{"compound": "SrPdCu2", "space_group": "#166", "system": "at the lattice parameters of SrAgCu2", "method": "DFT-r2SCAN", "ρλ figure of merit for c-axis transport [10⁻¹⁶ Ω m²]": 27.90}
{"compound": "LiAgAl2S4", "space_group": "#82", "method": "MGGAC", "hole eff. mass (directional harmonic avg.) [m_e]": 1.725}
{"compound": "InGa2B2As5", "space_group": "#160", "method": "DFT-PBEsol", "remark": "without LO-TO splitting", "top zone-centre optical mode [1/cm]": 630}
{"compound": "CaGe3S4", "space_group": "#6", "system": "-1.2% biaxial strain parallel to (010)", "method": "r²SCAN+rVV10", "remark": "doubtful: this method may have relaxed the cell to another structure than the given one; without LO-TO splitting", "top zone-centre optical mode [1/cm]": 358}
{"compound": "Sr2AuAs", "space_group": "#160", "method": "PET-MAD-S 1.6 (machine-learned potential)", "Voigt–Reuss–Hill shear modulus [GPa]": 15.87, "VRH Young's modulus [GPa]": 41.39, "total-energy difference E − E_Fm-3m [meV/atom]": 43.94, "VRH Poisson's ratio": 0.304, "aggregate compressional wave velocity VP [km/s]": 3.162, "transverse elastic wave velocity in the polycrystal [km/s]": 1.678}
{"compound": "CaAl3Au4", "space_group": "P4/mmm", "method": "DFT-HSE06", "formation energy per atom [eV atom⁻¹]": -0.39}
{"compound": "Rb3AuI2", "space_group": "#139", "method": "PET-OMat-S (machine-learned potential)", "V/N [Å3/atom]": 50.5}
{"compound": "Ba2Sn3O8", "space_group": "C2/m", "system": "+0.75% biaxial strain in the (001) plane", "method": "DFT-r2SCAN", "remark": "without LO-TO splitting", "top zone-centre optical mode [1/cm]": 618}
{"compound": "BaSr2LaO4", "space_group": "#8", "method": "MACE-MPA-0 (machine-learned potential)", "bulk elastic modulus [GPa]": 68}
{"compound": "Zr4Rh4BiSb3", "space_group": "#215", "method": "DFT-PBEsol", "ne − no": 0.000}
{"compound": "InGa3P2Bi2", "space_group": "#115", "method": "DFT-r2SCAN", "mass per unit volume [g/cm^3]": 6.190, "mean nearest-neighbor separation [Å]": 2.558, "length of lattice vector a [Å]": 4.208, "cell parameter along the c axis [Å]": 12.18, "⟨dNN⟩ (Bi site, 4-fold coordination) [Å]": 2.761}
{"compound": "LiNbO3-type zinc metastannate", "space_group": "#161", "system": "uniaxial [1-100] strain of +1.5%", "method": "DFT-r2SCAN", "calculated lowest direct band-gap energy E_dir [eV]": 1.937, "lab value": "unstrained ZnSnO3 (R3c): band gap = 3.4 eV"}